First-principles data

When MgY2Ag (Amm2) is calculated with WC (remark: doubtful: it includes the strain energy of another functional's geometry), the energy relative to the P4/mmm phase is 86.35 meV per atom.
When LiBi (Pm3̄m) is calculated with GGA-PBEsol (remark: doubtful), the energy relative to the P4/mmm phase is 3.89 meV per atom.
When Ba2SnTiO6 (P4/mmm) (started as Pmm2) is calculated with r²SCAN, the energy relative to the P4/mmm phase is 0.00 meV per atom.